Computed values

When the (20-21) surface of Pd2Si (P-62m) is calculated with DFT-PBEsol, the surface energy σ is 1.7 J/m^2.

We ran DFT-r2SCAN on the (111) surface of HfZnGe2 (P4/nmm) and found that its surface energy σ is 1.1 J/m^2.

We ran DFT-r2SCAN on the orthorhombic strontium azide(011) surface (Fddd, No. 70) and found that its surface energy σ is 0.2 J/m^2.

We ran DFT-r2SCAN on the hexagonal Y-Ag compound Y$_7$Ag$_3$(0001) surface (P6$_3$mc, No. 186) and found that its surface energy σ is 1.1 J/m^2.

When the cubic Li-Rh-Bi compound LiRh$_2$Bi(221) surface (Fm$\bar{3}$m, No. 225) is calculated with DFT-r2SCAN, the surface energy σ is 1.1 J/m^2.

We ran DFT-r2SCAN on the tetragonal Ag$_{16}$HgSe$_{32}$Si$_8$Zn$_7$(101) surface (I$\bar{4}$, No. 82) and found that its surface energy σ is 0.3 J/m^2.

We ran DFT-r2SCAN on the (01-12) surface of Sc8Ti9TaB36 (R-3m) and found that its surface energy σ is 2.9 J/m^2.

We ran DFT-r2SCAN on the (212) surface of V12Ga3Ge (Pmmm) and found that its surface energy σ is 2.2 J/m^2.

We ran DFT-r2SCAN on the (10$\bar{1}$1) surface of hexagonal Zr$_5$Al$_3$C (zirconium aluminum carbide) (P6$_3$/mcm, No. 193) and found that its surface energy σ is 2.0 J/m^2.

When the hexagonal Ti-Ni-Zn compound Ti$_2$Ni$_3$Zn(11$\bar{2}$2) surface (P6$_3$/mmc, No. 194) is calculated with DFT-r2SCAN, the surface energy σ is 2.1 J/m^2.

We ran rev-vdW-DF2 on the (001) surface of Ta5S2 (I4/mmm) and found that its surface energy σ is 0.4 J/m^2.

When the (010) surface of Cu2ZnSiTe2Se2 (Fmm2) is calculated with r²SCAN+rVV10, the surface energy σ is 0.6 J/m^2.

When the cubic Ba-Au-Sn compound BaAu$_4$Sn$_{12}$(211) surface (Im$\bar{3}$, No. 204) is calculated with DFT-r2SCAN, the surface energy σ is 0.7 J/m^2.

We ran DFT-r2SCAN on the orthorhombic Ba-Ag-In compound BaAgIn$_4$(112) surface (Cmcm, No. 63) and found that its surface energy σ is 0.6 J/m^2.

When the orthorhombic Fe-Co-Ga compound Fe$_2$Co$_5$Ga(201) surface (Pbam, No. 55) is calculated with DFT-r2SCAN, the surface energy σ is 2.2 J/m^2.

We ran DFT-r2SCAN on the (0001) surface of trigonal BaBi$_2$O$_6$ (barium bismuth oxide) (P$\bar{3}$1m, No. 162) (remark: perhaps lowered by a distortion) and found that its surface energy σ is 1.5 J/m^2.

When the (21-31) surface of NdNiAl (P-62m) (no spin) is calculated with DFT-r2SCAN, the surface energy σ is 1.3 J/m^2.

When the weberite-type O$_7$Sm$_3$Ta(110) surface (Cmcm, No. 63) is calculated with DFT-r2SCAN, the surface energy σ is 1.2 J/m^2.

We ran DFT-r2SCAN on the triclinic B$_4$Gd$_2$O$_9$(10$\bar{1}$) surface (P$\bar{1}$, No. 2) and found that its surface energy σ is 0.8 J/m^2.

We ran DFT-r2SCAN on the (0001) surface of Mn4FeGe3 (P-31m) and found that its surface energy σ is 1.3 J/m^2.

When the tetragonal Zr-Ti-Pd compound ZrTiPd(110) surface (P4/nmm, No. 129) is calculated with r²SCAN+rVV10, the surface energy σ is 2.1 J/m^2.

When the (001) surface of La6Ir3Zn (P21/m) is calculated with DFT-r2SCAN, the surface energy σ is 0.6 J/m^2.

We ran DFT-r2SCAN on the (111) surface of tetragonal Mn$_2$CoB$_2$ (manganese cobalt boride) (P4/mbm, No. 127) and found that its surface energy σ is 3.0 J/m^2.

We ran DFT-r2SCAN on the cubic V-Ir-Al compound V$_6$IrAl(201) surface (Pm$\bar{3}$, No. 200) and found that its surface energy σ is 3.0 J/m^2.